DFT results

PBEsol ΔSCF on r2SCAN geometries run on hafnium zirconate [Pc], v_Hf-Ta_Hf complex, polar orthorhombic phase, Hf and Zr in alternate (001) planes, charge -1, atom: Ta with 7 O at 1.95 to 2.19 Å, part of the defect (remark: such values missed their lab check, which had only other elements; the frozen core may make Ta's shifts 10 to 20% too large) finished: ΔE_B(Ta 4f) relative to Ta_Hf (q = +1) = -0.54 eV
LAK ΔSCF on r2SCAN geometries run on TaN(001)/m-HfO₂(001)/TaN(001) MIM structure, Ta atom (bonded to 1 C at 1.95 Å and 4 N at 2.05 to 2.70 Å; bonded to the added C; 0.3 Å outside the electrode's outer plane) at C on O's site (2.2 Å into the monoclinic HfO2(001) from the electrode's outer plane) in a stack (remark: atoms' shifts narrowly missed their lab check; one small model of the interface; the stack has a lower, rebuilt form) finished: ΔBE (Ta 4f, same atom, with defect minus without) = -0.45 eV
r2SCAN ΔSCF run on monoclinic zirconium(IV) oxide [P2₁/c], Ta_Zr-La_Zr complex, charge 0, atom: Ta with 7 O at 1.94 to 2.24 Å, part of the defect (remark: such values missed their lab check, which had only other elements; the frozen core may make Ta's shifts 10 to 20% too large) finished: ΔE_B(Ta 4f) relative to Ta_Zr (q = +1) = -0.31 eV, initial-state term of ΔE_B(Ta 4f) (reference: Ta on the Zr site, defect charge +1) = -0.31 eV, final-state relaxation contribution to the Ta 4f BE shift (reference: Ta on the Zr sublattice at charge +1) = 0.00 eV